low quartz (SiO2), S-on-O substitution (S_O), charge +1, spin 1/2, about C1 symmetry, nucleus: O with 2 Si at 1.62 Å, 3.11 Å from the atom with the most spin by HSE06 -> a_iso(¹⁷O) -9.13 MHz, uniaxial hyperfine constant b of the oxygen-17 nucleus (A∥ = a + 2b) -3.38 MHz, e²qQ/h for ¹⁷O -5.31 MHz, EFG asymmetry parameter η 0.31, Voronoi spin population of the atom 0.022 electrons, s-orbital spin population in the atom's PAW sphere 0.001 electrons
amorphous InGaZnO4 with a surface OH concentration of 6.9 per nm², reaction O-TaCl4* + H2O → O-TaCl3(OH)* + HCl (co-reactant's ligand exchange; following O-H* + TaCl5 → O-TaCl4* + HCl; the grafted Ta is bonded to one O and one OH of the surface), 1.16 nm² surface cell by HSE06-D3(BJ)//r2SCAN+rVV10 (remark: r2SCAN+rVV10 missed its lab check on barriers; a higher saddle may lie on the way; one patch of a glass that a learned potential made; other bonds change too) -> surface reaction barrier from the adsorbed reactant, E_act 1.24 eV, Ea,overall incl. desorption (largest energy increase from any state to a later one) 1.27 eV